{"compound": "Si2CGe", "space_group": "P3m1", "system": "P substituting for Ge, 1 in 9", "method": "PBEsol", "ΔE_sub [eV]": -0.80}
{"compound": "SnGe3", "space_group": "R3m", "system": "neutral Sn vacancy, 28-atom cell, Sn-rich", "method": "r2SCAN", "formation energy E_f [eV]": 2.49}
{"compound": "tetragonal strontium molybdate(VI)", "method": "PBEsol", "calculated largest eigenvalue gap in the neighborhood of the Fermi level [eV]": 3.748, "calculated HOMO-LUMO gap [eV]": 3.748}
{"compound": "TiSnSrBaO₆", "space_group": "F4̄3m", "method": "HSEsol", "remark": "doubtful: it includes the strain energy of another functional's geometry", "mixing enthalpy with respect to Fm3̄m Ba₂SnTiO₆ and Fm3̄m Sr₂SnTiO₆ [meV/atom]": 4.648}